| Crystal | Space group | Case | Method | Remark | Result | expt. |
|---|---|---|---|---|---|---|
| Nb4MoAs4 | I4/m | (110) surface | DFT-PBEsol | - | E_vac − E_F 3.91 eV | - |
| cubic V₄SiS₈ (100) | F4̄3m, no. 216 | - | DFT (r2SCAN) | - | surface formation energy 0.33 J/m² | - |
| rhombohedral LiSbF₆ | R3̄, no. 148 | - | diffusion Monte Carlo on cohesion (with LDA's fixed nodes) | - | diffusion Monte Carlo cohesive energy 3.99 eV/atom | - |
| triclinic BaCu₃PSe₅ | P1, no. 1 | - | DFT (r2SCAN) | - | density ρ 5.19 g/cm^3; decomposition energy (negative if stable) 57 meV per atom; cohesive energy (E_coh) 3.62 eV/atom; DOS at the Fermi level 0.29 per eV per atom | - |
| orthorhombic MnGaSi | Cmmm, no. 65 | - | DFT (r2SCAN) | - | mean atomic volume 14.3 Å³/atom | - |
| monoclinic Y₃Nb₅S₁₃ | C2/m, no. 12 | non-spin-polarized | r²SCAN+rVV10 | - | enthalpy of formation -1.72 eV/atom | - |
| tetragonal TmScMn₂C₂ | P4̄m2, no. 115 | - | DFT (r2SCAN) | 4f moments left out | largest atom-resolved magnetic moment 2.78 μB; μ_0M 0.00 T; magnitude of the spin polarisation of the Fermi-level density of states 0.00 %; energy by which FM order is favored over the best competing order -182 meV per magnetic atom | - |
| tetragonal Ca₄ScAsS₄ | P4/nmm, no. 129 | - | DFT (r2SCAN) | - | density ρ 3.01 g/cm^3; decomposition energy (negative if stable) 23 meV per atom; cohesive energy (E_coh) 4.97 eV/atom | - |
| rhombohedral BiCuNi₂O₆ | R3̄, no. 148 | - | r²SCAN+U+rVV10 | - | mean atomic volume 10.7 Å³/atom | - |
| SrCu2Sn2Bi4 | P21/m | - | DFT (r2SCAN) | - | mean atomic volume 28.5 Å³/atom | - |
| trigonal TiCo₅Bi | P3, no. 143 | - | DFT (r2SCAN) | the magnetic order is undecided | magnetic moment per atom 1.05 Bohr magnetons per atom | - |
| triclinic Ba₃FeWN₅ | P1̄, no. 2 | - | DFT (r2SCAN) | - | largest atom-resolved magnetic moment 3.07 μB; μ_0M 0.00 T; energy by which FM order is favored over the best competing order -402 meV per magnetic atom | - |
| trigonal ScAlP₂ | P3m1, no. 156 | - | r²SCAN+rVV10 | - | density ρ 2.84 g/cm^3; cohesive energy (E_coh) 4.92 eV/atom; DOS at the Fermi level 0.126 per eV per atom | - |
| orthorhombic ScVO₃ | Pnma, no. 62 | - | DFT (r2SCAN) | - | density ρ 4.66 g/cm^3; decomposition energy (negative if stable) 40 meV per atom; cohesive energy (E_coh) 6.66 eV/atom | - |
| hexagonal NiPd₃ | P6₃/mmc, no. 194 | - | DFT-PBEsol | - | largest atom-resolved magnetic moment 0.90 μB; μ_0M 0.39 T; magnitude of the spin polarisation of the Fermi-level density of states 68 %; energy by which FM order is favored over the best competing order 49 meV per magnetic atom | - |
| hexagonal Ti₃Cr₃Ge₂Si (112̄1) | P6̄2m, no. 189 | - | DFT (r2SCAN) | - | surface formation energy 1.98 J/m² | - |
| orthorhombic Li₅PS₄Cl₂ (110) | Amm2, no. 38 | - | DFT (r2SCAN) | - | surface formation energy 0.29 J/m² | - |
| SC16 GaAs | Pa-3 | - | DFT (r2SCAN) | - | density ρ 5.70 g/cm^3; decomposition energy (negative if stable) 164 meV per atom; cohesive energy (E_coh) 3.14 eV/atom; DOS at the Fermi level 0.00 per eV per atom | GaAs (cubic, F-43m): density 5.32 g/cm³ (298 K); GaAs (zincblende, F-43m): cohesive energy 3.25 eV per atom |
| orthorhombic LiTa₃N₄ (010) | Pnnm, no. 58 | - | DFT (r2SCAN) | - | E_vac − E_F 3.58 eV | - |
| tetragonal Cr₄MnAl₂ | I4/mmm, no. 139 | - | DFT (r2SCAN) | - | enthalpy of formation -0.11 eV/atom | - |
| tetragonal K₂Ba₂OTe₂ | I4/mmm, no. 139 | - | derived from G0W0@HSE06 | - | E_g(G0W0) − E_g(HSE06) 1.08 eV | - |
| monoclinic Ni₂FeCrO₅ | C2/m, no. 12 | - | r²SCAN+U | - | decomposition energy (negative if stable) 60 meV per atom | - |
| triclinic LiCrHP₂O₇ | P1̄, no. 2 | - | r²SCAN+U | - | bulk modulus K 45 GPa | - |
| Mn5GeB2 | I4/mcm | - | DFT (r2SCAN) | - | bulk modulus K 127 GPa | - |
| trigonal B₁₃O₆S₉ | P321, no. 150 | - | r²SCAN+rVV10 | - | mean atomic volume 12.7 Å³/atom | - |
| monoclinic MgTa₂N₄ | Cc, no. 9 | - | DFT (r2SCAN) | - | density ρ 8.56 g/cm^3; decomposition energy (negative if stable) 24 meV per atom; cohesive energy (E_coh) 6.52 eV/atom | - |
| rhombohedral W₂OsC | R3̄m, no. 166 | - | DFT (r2SCAN) | - | magnetic moment per atom 0.00 Bohr magnetons per atom | - |
| RbInGeCl6 | P21 | - | DFT (r2SCAN) | - | magnetic moment per atom 0.00 Bohr magnetons per atom | - |
| monoclinic MnCoPt | Cm, no. 8 | - | DFT (r2SCAN) | the magnetic order is undecided | largest atom-resolved magnetic moment 4.00 μB; μ_0M 0.00 T; magnitude of the spin polarisation of the Fermi-level density of states 0.00 % | - |
| triclinic TiPt₃Sb₅ | P1, no. 1 | - | r²SCAN+rVV10 | the magnetic order is undecided | magnetic moment per atom 0.01 Bohr magnetons per atom | - |
| monoclinic La₃Co₂C₃ | Pm, no. 6 | - | DFT (r2SCAN) | - | largest atom-resolved magnetic moment 1.53 μB; μ_0M 0.00 T; magnitude of the spin polarisation of the Fermi-level density of states 0.00 %; energy by which FM order is favored over the best competing order -26 meV per magnetic atom | - |
| triclinic Zn₃TeSe₂O₄ | P1, no. 1 | - | r²SCAN+rVV10 | - | enthalpy of formation -1.13 eV/atom | - |